Within LDA, Rb2LaYO4 (space group P2/m) is found to have a hole mass (harmonic mean over directions) of 1.026 m_e, a shear modulus (Hill average) of 45.94 GPa, a Young's modulus (Hill average) of 117.3 GPa, a highest zone-centre vibration of the computed cell of 486.1 cm⁻¹, a Poisson's ratio (Hill average) of 0.276 and a longitudinal speed of sound in a polycrystal of 5.185 km/s.
Be2HgZnSe4 (space group P3m1, No. 156) was studied in MGGAC, where its hole mass (harmonic mean over directions) equals 0.502 m_e.
Al3BN2P2 (space group P-4m2, No. 115) was studied in TASK, where its hole mass (harmonic mean over directions) equals 0.429 m_e.
ZnCd4S4Te (space group I-4, No. 82) was studied in GGA-PBEsol, where its hole mass (harmonic mean over directions) equals 0.261 m_e, its shear modulus (Hill average) equals 18.98 GPa, its Young's modulus (Hill average) equals 51.43 GPa, its elastic constant C11 equals 80.01 GPa and its elastic constant C12 equals 45.31 GPa.
AgCuCdSiSe4 (space group I-4, No. 82) was studied in WC, where its hole mass (harmonic mean over directions) equals 0.182 m_e.
InSbF6 (space group C2/m, No. 12) was studied in GGA-PBEsol (remark: doubtful), where its hole mass (harmonic mean over directions) equals 1.154 m_e.
Na2CdSnTe4 (space group I-4, No. 82) was studied in TASK, where its hole mass (harmonic mean over directions) equals 0.625 m_e.
Within AM05, Ag3NbSe4 (space group P-43m, No. 215) is found to have a hole mass (harmonic mean over directions) of 0.620 m_e.
Within r²SCAN, ordered AlAs0.75Sb0.25 (space group P3m1, No. 156) is found to have a hole mass (harmonic mean over directions) of 0.287 m_e.
Within r²SCAN+D3(BJ), AgZnPO4 (space group I-4, No. 82) (remark: doubtful) is found to have a hole mass (harmonic mean over directions) of 4.214 m_e.
LiCd2AlS4 (space group I-42m, No. 121) was studied in r²SCAN, where its hole mass (harmonic mean over directions) equals 0.572 m_e.
Within r²SCAN, ordered BeS0.5Se0.5 (space group I-42d, No. 122) is found to have a hole mass (harmonic mean over directions) of 0.570 m_e.
Within GGA-PBEsol, ScTaO4 (space group I-4m2, No. 119) is found to have a hole mass (harmonic mean over directions) of 1.746 m_e, a shear modulus (Hill average) of 55.59 GPa, a Young's modulus (Hill average) of 151.0 GPa, an elastic constant C11 of 396.5 GPa and an elastic constant C12 of 102.1 GPa.
CdY4Se7 (space group Cm) was studied in mBEEF, where its hole mass (harmonic mean over directions) equals 0.579 m_e.
Within r²SCAN, Ag2InAlTe2Se2 (space group P1, No. 1) is found to have a hole mass (harmonic mean over directions) of 0.284 m_e.
In2SnCl2Br2 (space group C2/m, No. 12) was studied in SCAN+rVV10, where its hole mass (harmonic mean over directions) equals 0.738 m_e.
Sr2HgP2 (space group I4/mmm, No. 139) was studied in r²SCAN, where its hole mass (harmonic mean over directions) equals 0.414 m_e.
Within GGA-PBEsol, ordered Cs2Se0.5Te0.5 (space group P4/mmm, No. 123) (remark: doubtful) is found to have a hole mass (harmonic mean over directions) of 1.899 m_e.
Within LDA, Cs3Au2Cl (space group Immm, No. 71) is found to have a hole mass (harmonic mean over directions) of 0.617 m_e.
Within mTASK, Li2LaLuTe4 (space group P2/m, No. 10) is found to have a hole mass (harmonic mean over directions) of 0.653 m_e.
Within LDA, Bi2As3P3S12 (space group Pm, No. 6) is found to have a hole mass (harmonic mean over directions) of 1.318 m_e.
Within r²SCAN-L, Mg2Hg2STe3 (space group Pmm2, No. 25) is found to have a hole mass (harmonic mean over directions) of 0.261 m_e.
Tl2ZrCl4IBr (space group Cm, No. 8) was studied in r²SCAN (remark: doubtful), where its hole mass (harmonic mean over directions) equals 1.311 m_e.
KRbAsOF5 (space group Imm2, No. 44) was studied in MS-PBEl (remark: doubtful), where its hole mass (harmonic mean over directions) equals 4.859 m_e.